With PBE0-D3(BJ)//ωB97X-D3(BJ), we obtain for the product complex of the gas-phase ligand exchange TiI4 + Ga(CH3)3 → Ti(CH3)I3 + Ga(CH3)2I (singlet) (remark: not checked against measurements) an enthalpy at 298 K relative to the separated reactants of -48.0 kJ/mol.
Calculations on interstitial H in the near-interface region of the Al2SiO5/GaN(0001) system (N-face (000-1) GaN against a-Al2SiO5, interface 2, 2.8 Å into the amorphous side, neighbours 1 O (charge +1) or 1 Al (charge -1)) with HSE06 (remark: one site in one model; this method missed its lab check) yield an isotropic H-1 hyperfine coupling of the atom with the most spin (charge state 0) of 1436.6 MHz.
With LAK on r²SCAN geometries, we obtain for an O atom (bonded to 3 In and 1 Zn; 2.75 Å from the defect) at an O vacancy with one H 2.6 Å away (charge -1; as H on metal; the missing O was bonded to 2 In and 2 Zn; the metals nearest to the vacant site are In at 1.6 Å, In at 1.9 Å, Zn at 2.6 Å, Zn at 2.7 Å and Zn at 2.9 Å) in amorphous 5:1:6 indium-gallium-zinc oxide (remark: such values missed their lab check; a learned potential made the glass; it may ionize in a larger cell; metals trap two of the electrons, and in HSE06 such forms are almost never as stable as charge +1) a quadrupole coupling C_Q of ¹⁷O of 1.60 MHz.
With HSE06, we obtain for an aluminum atom occupying a silicon lattice site complexed with sodium in an interstitial position in alpha-quartz silicon dioxide (space group P3_221) (charge +1, spin 1/2, about C1 symmetry, nucleus: O with 1 Si at 1.61 Å and 1 Al at 1.72 Å, 2.52 Å from the atom with the most spin) (remark: HSE06, which gave the structure, may spread the hole too far) a principal ¹⁷O hyperfine value (smallest in size) of 22.0 MHz, a principal ¹⁷O hyperfine value (middle in size) of 22.8 MHz, a principal ¹⁷O hyperfine value (largest in size) of -107 MHz and a core-polarization part of the isotropic ¹⁷O hyperfine coupling of 36.0 MHz.
Calculations on the W primary knock-on atom (PKA) in tungsten(IV) selenide (WSe2) (2H polytype, bonded to 6 Se, 150-atom cell at 0 K, r2SCAN+rVV10 lattice, recoil about 3° off [-1010] and 38° from a bonded neighbour, impact parameter 1.6 Å to the W atom 2.9 Å ahead) with r²SCAN molecular dynamics yield a greatest kinetic energy of any other atom (after a recoil of 6.91 eV) of 1.4 eV, a greatest kinetic energy of any other atom (after a recoil of 11.9 eV) of 3.2 eV, a greatest kinetic energy of any other atom (after a recoil of 17.2 eV) of 4.6 eV, a greatest kinetic energy of any other atom (after a recoil of 20.6 eV) of 5.0 eV, a greatest kinetic energy of any other atom (after a recoil of 24.8 eV) of 5.7 eV and a greatest kinetic energy of any other atom (after a recoil of 29.7 eV) of 6.7 eV.
With HSE06 on r²SCAN+rVV10 geometries, we obtain for the P21/c monoclinic phase of ZrO2 with Al dopants at 12.5% of cation sites and charge-neutralizing O vacancies at 3.12% of sites (-2% biaxial strain relative to the polar phase's (001) plane, lowest-energy orientation for this phase, one Zr28Al4O62 SQS cell) (remark: not checked against measurements; the polar phase is strongly distorted) a highest filled level relative to the polar Pca21 film's (aligned at the anions) of -0.17 eV and a lowest empty level relative to the polar Pca21 film's (aligned at the anions) of -0.20 eV.
Calculations on a tantalum atom occupying a zirconium lattice site complexed with an oxygen vacancy in m-zirconium oxide (most favourable atomic arrangement for each defect charge) with DD-r²SCAN (remark: not checked against measurements) yield a relaxation volume (charge +1, Fermi level at the valence band top) of -6.0 Å³, a relaxation volume (charge +1, Fermi level at the conduction band bottom) of -5.7 Å³, a slope of the formation energy with tensile biaxial strain in the (001) plane (charge +1, Fermi level at the valence band top) of 94 meV/% and a slope of the formation energy with tensile strain under uniaxial stress along [100] (charge +1, Fermi level at the valence band top) of 58 meV/%.
With HSE06 ΔSCF on r²SCAN+rVV10 geometries, we obtain for a surface Al atom (bonded to 3 N, and to N of the adsorbate; level with the adsorbate-free surface's top heavy atom; one of 3 alike) beside the adsorbed product of the step Ti(NMe2)4 → Ti(NMe2)3* + NMe2* on bare AlN(10-10) (coverage 1.08 per nm²) (remark: its lab check passed, but had no case like this; the product may have lower forms) a core-level Al 2p3/2 binding-energy shift (relative to the substrate's own line) of 0.39 eV.